Simulation summary

Experimentally, N4Si3 (amorphous) has an electronic permittivity of 4.2. When γ-N4Si3 in Fd-3m is calculated with r2SCAN with independent particles and HSE06's gap, the Abbe coefficient is 59.2, the spread in the absorption edge across light polarizations is 0.00 eV, the IPA optical dielectric constant is 4.63, the theoretical maximum solar cell efficiency for a film 500 nm thick is 0.0 % and the α at λ = 589 nm is 0.00 per μm.
When InO8RbW2 in P-3m1 is calculated with r2SCAN with independent particles and HSE06's gap, the Abbe coefficient is 42.0, the spread in the absorption edge across light polarizations is 0.03 eV, the IPA optical dielectric constant is 2.91, the theoretical maximum solar cell efficiency for a film 500 nm thick is 0.0 % and the α at λ = 589 nm is 0.00 per μm.
When In2Si2O7 in C2/m is calculated with r2SCAN with independent particles and HSE06's gap, the Abbe coefficient is 54.0, the spread in the absorption edge across light polarizations is 0.75 eV, the IPA optical dielectric constant is 3.02, the theoretical maximum solar cell efficiency for a film 500 nm thick is 0.0 % and the α at λ = 589 nm is 0.00 per μm.
When AsBiMg2O6 in Cmcm is calculated with r2SCAN with independent particles and HSE06's gap, the Abbe coefficient is 34.3, the spread in the absorption edge across light polarizations is 0.46 eV, the IPA optical dielectric constant is 3.45, the theoretical maximum solar cell efficiency for a film 500 nm thick is 0.0 % and the α at λ = 589 nm is 0.00 per μm.
Experiment gives NiO (Fm-3m) an electronic permittivity of 5.4. When NiO in Fm-3m is calculated with r2SCAN+U with independent particles and r2SCAN+U's gap, the Abbe coefficient is 14.0, the IPA optical dielectric constant is 5.34, the α at λ = 589 nm is 0.00 per μm and the theoretical maximum solar cell efficiency for a film 50 nm thick is 0.1 %.